Simulation summary

Formula	Space group	Case	Method	Result	experiment
N₂TiY₂	P6₃/mmc	-	r2SCAN	magnetic moment 0.27 μB per atom	-
CaLaCu2O4	Pmma	-	HSE06	mean atomic volume 14.8 A^3/atom	-
CoFeSc2GaO7	P63mc	-	r2SCAN+U	mean atomic volume 11.3 A^3/atom	-
AuMnSi₂	P4/nmm	-	r2SCAN	mean atomic volume 13.1 A^3/atom	-
Li2FeF4	C2/m	-	r2SCAN+U	shear modulus 23 GPa; E-modulus 58 GPa	-
ScAg2Sn	P4/nmm	-	r2SCAN	formation enthalpy -0.35 eV atom⁻¹	-
Ga₂Mg₂O₅	Imma	spin polarisation off	r2SCAN	crystallographic density Dx 4.88 g/cm³; crystal binding energy relative to isolated atoms 5.07 eV atom⁻¹	-
O₆PoZn₃	R3	-	derived from AFQMC on cohesion (with the RPA's size correction)	electron correlation contribution to the cohesive energy 2.00 eV atom⁻¹	-
Mn2GaPo	I4/mmm	-	r2SCAN	formation enthalpy -0.20 eV atom⁻¹	-
Ba₃O₅Zr	Pnma	-	r2SCAN	mean atomic volume 19.1 A^3/atom	-
CuHfO₃	P1̄	-	r2SCAN	mean atomic volume 12.9 A^3/atom	-
Mg2TiNbO5N	Pbca	(111) surface	r2SCAN	ionisation energy 6.10 eV	-
LaPtC2	Amm2	-	the RPA on formation and cohesion (on r2SCAN's orbitals)	RPA formation energy -0.28 eV atom⁻¹	-
Rb2TiSe2S	P-1	-	r2SCAN+rVV10	crystallographic density Dx 3.40 g/cm³; ΔE vs. competing phases 21 meV per atom; crystal binding energy relative to isolated atoms 4.00 eV atom⁻¹	-
PS₃V	R3̄	-	r2SCAN+rVV10	magnetic moment 0.00 μB per atom	-
BIr₂Sc₆	P4/mmm	-	r2SCAN	maximum local moment m_max 0.05 Bohr magnetons; magnetization 0.02 T; absolute value of the spin polarization at EF 8 %	-
tetragonal β-Bi₂O₃	-	-	G0W0 with spin-orbit coupling	computed band gap 2.75 eV	band gap 2.58 eV (β, tetragonal)
scheelite-type O₄VY(213) slab	I4₁/a	-	r2SCAN	surface energy γ 1.07 J/m2	-
LiMgN₈Ti₄V₂	C222	-	r2SCAN	magnetic moment 0.00 μB per atom	-
As₄K₂Mg₃Si	C222	-	r2SCAN+rVV10	formation enthalpy -0.67 eV atom⁻¹	-
Ba₂H₃LaO₆Ti₃	P4/mmm	-	r2SCAN	maximum local moment m_max 0.72 Bohr magnetons; magnetization 0.00 T; absolute value of the spin polarization at EF 0.00 %; energy of the lowest non-ferromagnetic order relative to the ferromagnetic state -28 meV per magnetic atom	-
BaIrKNiO₆	C2/m	-	r2SCAN	mean atomic volume 13.4 A^3/atom	-
As₂Se₃	R3̄m	-	r2SCAN+rVV10	computed min. direct gap 0.57 eV	As2Se3 (phase not stated): smallest direct gap 2.0 eV (single crystal, 300 K, optical absorption)
F₁₅H₂NORb₄Ti₂	P1	-	r2SCAN	incompressibility 21 GPa	-
LaMoN3	Pna21	-	r2SCAN	mean atomic volume 13.8 A^3/atom	-
NiMo6Te6	C2/m	-	r2SCAN+rVV10	mean atomic volume 24.4 A^3/atom	-
O₇Tl₂W₂	P2₁/c	-	r2SCAN	crystallographic density Dx 8.72 g/cm³; ΔE vs. competing phases -26 meV per atom; crystal binding energy relative to isolated atoms 5.62 eV atom⁻¹	-
HgK₂O₆Te₂(100) slab	P1̄	-	r2SCAN	surface energy γ 0.15 J/m2	-
Sb2Te3	Pnma	-	optB88-vdW	magnetic moment 0.00 μB per atom	-
S₄Sc₂Sn	Pnma	-	G0W0 with spin-orbit coupling	computed band gap 1.96 eV	-
half-Heusler GdPtSb	-	-	r2SCAN	maximum local moment m_max 7.04 Bohr magnetons; magnetization 0.00 T; energy of the lowest non-ferromagnetic order relative to the ferromagnetic state -5.8 meV per magnetic atom	-
CoFe₃Si₄Y₂	P4/nmm	-	r2SCAN	incompressibility 132 GPa	-